First-principles data

Calculations on gaseous MoCl5(NHtBu) (name: (tert-butylamido)pentachloromolybdenum) with G0W0@ωB97X-D3(BJ)//ωB97X-D3(BJ) (remark: not checked against measurements) yield a binding energy of occupied level 7 counted down from the HOMO, degenerate levels counted once of 12.5 eV, a binding energy of occupied level 8 counted down from the HOMO, degenerate levels counted once of 12.8 eV, a binding energy of occupied level 9 counted down from the HOMO, degenerate levels counted once of 13.1 eV, a binding energy of occupied level 10 counted down from the HOMO, degenerate levels counted once of 13.5 eV, a binding energy of occupied level 11 counted down from the HOMO, degenerate levels counted once of 13.8 eV and a binding energy of occupied level 12 counted down from the HOMO, degenerate levels counted once of 13.9 eV.
With G0W0@ωB97X-D3(BJ)//ωB97X-D3(BJ), we obtain for gaseous Ir(acac)(CO) (name: (acetylacetonato)(carbonyl)iridium) (remark: not checked against measurements) a binding energy of occupied level 7 counted down from the HOMO, degenerate levels counted once of 12.1 eV, a binding energy of occupied level 8 counted down from the HOMO, degenerate levels counted once of 13.2 eV, a binding energy of occupied level 9 counted down from the HOMO, degenerate levels counted once of 13.6 eV, a binding energy of occupied level 10 counted down from the HOMO, degenerate levels counted once of 14.1 eV, a binding energy of occupied level 11 counted down from the HOMO, degenerate levels counted once of 14.3 eV and a binding energy of occupied level 12 counted down from the HOMO, degenerate levels counted once of 14.7 eV.
With G0W0@ωB97X-D3(BJ)//ωB97X-D3(BJ), we obtain for gaseous Si(NMe2)3(NEtMe) (name: tris(dimethylamino)(ethylmethylamino)silane) a binding energy of occupied level 7 counted down from the HOMO, degenerate levels counted once of 12.8 eV, a binding energy of occupied level 8 counted down from the HOMO, degenerate levels counted once of 13.5 eV, a binding energy of occupied level 9 counted down from the HOMO, degenerate levels counted once of 13.7 eV, a binding energy of occupied level 10 counted down from the HOMO, degenerate levels counted once of 14.1 eV, a binding energy of occupied level 11 counted down from the HOMO, degenerate levels counted once of 14.7 eV and a binding energy of occupied level 12 counted down from the HOMO, degenerate levels counted once of 15.0 eV.
With G0W0@ωB97X-D3(BJ)//ωB97X-D3(BJ), we obtain for gaseous SeO2Br2 (name: dibromodioxoselenium) a binding energy of occupied level 7 counted down from the HOMO, degenerate levels counted once of 12.8 eV, a binding energy of occupied level 8 counted down from the HOMO, degenerate levels counted once of 15.7 eV, a binding energy of occupied level 9 counted down from the HOMO, degenerate levels counted once of 16.3 eV and a binding energy of occupied level 10 counted down from the HOMO, degenerate levels counted once of 16.6 eV.
Calculations on gaseous ZrCl(OMe) (name: chloro(methoxo)zirconium) with G0W0@ωB97X-D3(BJ)//ωB97X-D3(BJ) (remark: not checked against measurements; a ground state's spin is unsure) yield a binding energy of occupied level 7 counted down from the HOMO, degenerate levels counted once of 15.8 eV, a binding energy of occupied level 8 counted down from the HOMO, degenerate levels counted once of 15.8 eV, a binding energy of occupied level 9 counted down from the HOMO, degenerate levels counted once of 15.8 eV, a binding energy of occupied level 10 counted down from the HOMO, degenerate levels counted once of 22.3 eV, a binding energy of occupied level 11 counted down from the HOMO, degenerate levels counted once of 23.7 eV and a binding energy of occupied level 12 counted down from the HOMO, degenerate levels counted once of 30.3 eV.
Calculations on gaseous MoCl5(NHMe2) (name: pentachloro(dimethylamine)molybdenum) with G0W0@ωB97X-D3(BJ)//ωB97X-D3(BJ) (remark: not checked against measurements) yield a binding energy of occupied level 7 counted down from the HOMO, degenerate levels counted once of 12.2 eV, a binding energy of occupied level 8 counted down from the HOMO, degenerate levels counted once of 12.4 eV, a binding energy of occupied level 9 counted down from the HOMO, degenerate levels counted once of 13.2 eV, a binding energy of occupied level 10 counted down from the HOMO, degenerate levels counted once of 13.5 eV, a binding energy of occupied level 11 counted down from the HOMO, degenerate levels counted once of 13.9 eV and a binding energy of occupied level 12 counted down from the HOMO, degenerate levels counted once of 14.0 eV.
With G0W0@ωB97X-D3(BJ)//ωB97X-D3(BJ), we obtain for gaseous As(OH)3 (name: trihydroxyarsine) a binding energy of occupied level 7 counted down from the HOMO, degenerate levels counted once of 15.0 eV, a binding energy of occupied level 8 counted down from the HOMO, degenerate levels counted once of 17.5 eV and a binding energy of occupied level 9 counted down from the HOMO, degenerate levels counted once of 18.0 eV.
With G0W0@ωB97X-D3(BJ)//ωB97X-D3(BJ), we obtain for gaseous PdMe2(PMe3) (name: dimethyl(trimethylphosphine)palladium) (remark: not checked against measurements) a binding energy of occupied level 7 counted down from the HOMO, degenerate levels counted once of 12.3 eV, a binding energy of occupied level 8 counted down from the HOMO, degenerate levels counted once of 12.6 eV, a binding energy of occupied level 9 counted down from the HOMO, degenerate levels counted once of 13.5 eV, a binding energy of occupied level 10 counted down from the HOMO, degenerate levels counted once of 14.1 eV, a binding energy of occupied level 11 counted down from the HOMO, degenerate levels counted once of 14.6 eV and a binding energy of occupied level 12 counted down from the HOMO, degenerate levels counted once of 15.3 eV.